{"compound": "the reaction NH3* → NH2* + H* on Rh(111) precovered with 1.3 (Cp) per nm²", "system": "1.57 nm² cell", "method": "optB88-vdW//rev-vdW-DF2", "remark": "the same calculation in rev-vdW-DF2 missed its lab check on clean surfaces' barriers; the clean surface's cell may differ in width", "energy of the transition state less that on the clean surface, both relative to the gas [eV]": 0.09}
{"compound": "gas-phase dissociative ionization e⁻ + Ge(iPr)Cl3 → Ge(iPr)Cl2 + Cl⁺ + 2 e⁻", "method": "ωB97M-V//ωB97X-D3(BJ)", "remark": "not checked against measurements", "thermochemical threshold energy at 0 K [eV]": 17.00}
{"compound": "Pca2_1 HfO₂ (110) slab in vacuum (10 cation layers)", "system": "polar axis ∥ c, adsorbate-free", "method": "r2SCAN+rVV10", "remark": "not checked against measurements", "mean bond length in cation layer 1 (counted from the surface, mean of both faces) [Å]": 2.061, "mean bond length in cation layer 2 (counted from the surface, mean of both faces) [Å]": 2.126, "mean bond length in cation layer 3 (counted from the surface, mean of both faces) [Å]": 2.126, "mean bond length in cation layer 4 (counted from the surface, mean of both faces) [Å]": 2.131, "mean bond length in cation layer 5 (counted from the surface, mean of both faces) [Å]": 2.130}
{"compound": "ferroelectric Pca2_1 Hf₀.₅Zr₀.₅O₂(001) film sandwiched between Ti-terminated TiN(111) electrodes under short-circuit conditions", "system": "8 cation planes thick, ordered alloy, rock-salt TiN strained to fit the film, abrupt single-domain model, polarization counted from cubic fluorite, with 1/6 O removed for each outermost cation at its top interface, at the bottom electrode", "method": "LDA on r2SCAN+rVV10 geometries", "remark": "the same calculation in r2SCAN+rVV10 missed its lab check; a band edge is near the Fermi level in r2SCAN+rVV10, so carriers may spill into the film; includes any change in the interface's bonding", "change in the electron barrier on polarization switching (pointing away from the electrode minus toward it) [eV]": 0.25}
{"compound": "reaction SiH₂(CF₃)(g) + e⁻ → SiH₂⁺(g) + CF₃(g) + 2e⁻", "method": "ωB97M-V//ωB97X-D3(BJ)", "remark": "not checked against measurements", "thermochemical threshold energy at 0 K [eV]": 11.61}
{"compound": "the gas-phase dissociative ionization e⁻ + SF3 → SF2⁺ + F + 2 e⁻", "method": "ωB97M-V//ωB97X-D3(BJ)", "remark": "not checked against measurements", "thermochemical threshold energy at 0 K [eV]": 12.44}
{"compound": "clean Si-Co-Si trilayer-terminated CoSi₂(111)", "system": "O atom (bonded to H and C, and to Si of the surface) of intact adsorbed MeOH, adsorbed at an areal density of 0.91/nm²", "method": "r2SCAN ΔSCF on r2SCAN+rVV10 geometries", "remark": "not checked against measurements", "core-level O 1s binding-energy shift (relative to O bonded to H and C in gaseous MeOH, after adding the adsorbate-free surface's work function) [eV]": 0.42, "initial-state part of the O 1s shift (relative to O bonded to H and C in gaseous MeOH, after adding the adsorbate-free surface's work function) [eV]": 3.89, "final-state (screening) part of the O 1s shift (relative to O bonded to H and C in gaseous MeOH, after adding the adsorbate-free surface's work function) [eV]": -3.47}
{"compound": "Si(nPr)Cl3 adsorbed on TiN(111), with a full layer of O in the places of the next N, and H on one O in three", "system": "undissociated, 1.08 molecules/nm²", "method": "r2SCAN+rVV10", "remark": "not checked against measurements; an idealized termination", "adsorption energy (negative if bound) [eV]": -0.76}
{"compound": "TiSi₂ (titanium disilicide)", "space_group": "Fddd", "system": "substitutional Ag on the Ti site, a < b < c", "method": "r2SCAN + defect scattering theory", "remark": "not checked against measurements", "residual resistivity in the dilute limit (averaged over directions) [μΩ cm per at.%]": 41.3, "residual resistivity in the dilute limit (along a) [μΩ cm per at.%]": 38.4, "residual resistivity in the dilute limit (along b) [μΩ cm per at.%]": 42.1, "residual resistivity in the dilute limit (along c) [μΩ cm per at.%]": 43.3}
{"compound": "gas-phase dissociative ionization e⁻ + NiPr → iPr + N⁺ + 2 e⁻", "system": "parent molecule: isopropylnitrene", "method": "CCSD(T)//ωB97X-D3(BJ)", "remark": "not checked against measurements", "thermochemical threshold energy at 0 K [eV]": 17.48}
{"compound": "clean ruthenium (0001) surface", "system": "reaction MeSH → CH3S* + H* (by C-H scission; MeSH = methanethiol), lateral cell area 1.01 nm², under 10 Pa of gas", "method": "transition-state theory on optB88-vdW//r2SCAN+rVV10", "remark": "r2SCAN+rVV10 missed its lab check on sticking probabilities; assumes that the H is carried off; with estimated vibrations", "log10 of the net rate per site in s⁻¹, ignoring competing reactions (150 °C)": 4.5, "log10 of the net rate per site in s⁻¹, ignoring competing reactions (250 °C)": 4.5, "log10 of the net rate per site in s⁻¹, ignoring competing reactions (350 °C)": 4.5, "log10 of the net rate per site in s⁻¹, ignoring competing reactions (450 °C)": 4.3}
{"compound": "monoclinic (P21/c) ZrO₂ with Ga on 6.25% and Sc on 6.25% of cation sites and compensating vacancies on 3.12% of O sites", "system": "σ = 0, single SQS configuration, Zr₂₈Ga₂Sc₂O₆₂", "method": "PBEsol", "remark": "not checked against measurements; the polar phase is strongly distorted", "energy relative to the polar Pca21 phase [meV per formula unit]": -44.8}
{"compound": "the gas-phase reaction Ru2F10 → 2 RuF5", "method": "ωB97M(2)//PBE0-D3(BJ)", "remark": "not checked against measurements; a ground state's spin is unsure", "dissociation enthalpy at 298 K [kJ/mol]": 201.8}
{"compound": "low-density amorphous InGaZnO₄ (5.53 g/cm³) with one O atom replaced by N", "system": "O site, original bond lengths Zn–O 1.82 Å, Ga–O 1.90 Å, In–O 2.21 and 2.49 Å", "method": "HSE06", "remark": "a learned potential made the glass; not checked against measurements, and a related check on crystals missed; a single hole may be bound too weakly; one site in one model", "transition level below conduction band (+1/0) [eV]": 1.77, "transition level below conduction band (0/-1) [eV]": 1.20, "transition level above valence band (+1/0) [eV]": 0.63, "transition level above valence band (0/-1) [eV]": 1.20}
{"compound": "4H-silicon carbide", "system": "vacancy–O complex (Va(Si)–Oᵢ), 4H polytype, charge +1, spin 1/2, on the hexagonal site of Si, about Cs symmetry, nucleus: Si with 4 C at 1.87 to 1.90 Å, 4.57 Å from the atom with the most spin, mean of 2 alike", "method": "DD-PBE0 on HSE06 geometries", "remark": "a lower, rearranged state exists", "net spin on the atom (in its Voronoi cell) [electrons]": 0.007}
{"compound": "the aqueous cleavage of the Ge-Ge bond of Ge(GeH3)2F-GeH3 (a cluster model of germanium) by F⁻", "system": "3 further explicit waters, etchant at 1 mol/L, associative path", "method": "PBE0-D3(BJ)/SMD//B3LYP-D4", "remark": "this method missed its lab check; the change with temperature is unreliable; ωB97M-V's barriers for Ge and SiGe are far above those from measured etch rates", "log10 of the Eyring rate per bond in s⁻¹ (80 °C, 1 mol/L of etchant)": -8.9}